## interstitial oxygen in the subsurface region of stepped Ru(101̄5), adsorbate density 14.8 O nm⁻² (15/cell), lowest-energy subsurface position of the weakest-bound atom for depths down to 2.15 Å, remaining adsorbates on the surface
rev-vdW-DF2 results
ν_min(O) (lowest of 3 modes, fixed host): 442 cm-1
second lowest of the three O normal-mode frequencies in a rigid host: 485 cm-1
largest of the three oxygen vibration frequencies in the rigid-lattice approximation: 601 cm-1

## atomic oxygen occupying a subsurface interstice of nickel/silicon-terminated NiSi(010), with b < a < c, 10.4 O/nm² adsorbed layer (6 per cell), its most weakly bound atom at the lowest-energy site at depths up to 2.15 Å, the rest of the layer staying on the surface
rev-vdW-DF2 results
remark: a whole plane shifted sideways, so it may depend on the slab's size; metastable, as a structure with another adatom moved lies lower
ν_min(O) (lowest of 3 modes, fixed host): 328 cm-1
second lowest of the three O normal-mode frequencies in a rigid host: 388 cm-1
largest of the three oxygen vibration frequencies in the rigid-lattice approximation: 689 cm-1

## one additional O atom incorporated in an amorphous W₄N matrix, one simulation box, in the deepest energy well, surrounded by W at 1.99, 2.02, 2.08 and 2.11 Å
r²SCAN results
remark: a most stable site has a host atom moved to another place, and a lower one may have been missed; a learned potential made the glass
oxygen vibrational wavenumber in the fixed host (lowest of three modes): 436 cm-1
middle of the three O normal-mode frequencies in a rigid host: 527 cm-1
highest of the three local vibrational mode (LVM) frequencies of O in the frozen host: 699 cm-1

## one additional O atom incorporated in an amorphous Cu₅₀Ta₅₀ matrix, in one cell, at the highest saddle of the easiest endless path, with nearby atoms Ta 1.98, Cu 2.02, Ta 2.06, Ta 2.18, Ta 2.46 Å away
r²SCAN results
remark: a learned potential made the glass; no mode is imaginary here, as the unstable one also moves the host
oxygen vibrational wavenumber in the fixed host (lowest of three modes): 145 cm-1
middle of the three O normal-mode frequencies in a rigid host: 411 cm-1
highest of the three local vibrational mode (LVM) frequencies of O in the frozen host: 581 cm-1

## transition state for diffusion of O into the Ni-terminated δ-Ni2Si(100) surface, b shortest, c longest axis, 1.9 O atoms/nm², between the most stable site on top and the most stable within 2.15 Å depth
rev-vdW-DF2 results
lower of the two O vibrational frequencies perpendicular to the path (host atoms fixed): 289 cm-1
vibrational wavenumber of O in the frozen host (upper of two modes normal to the path): 402 cm-1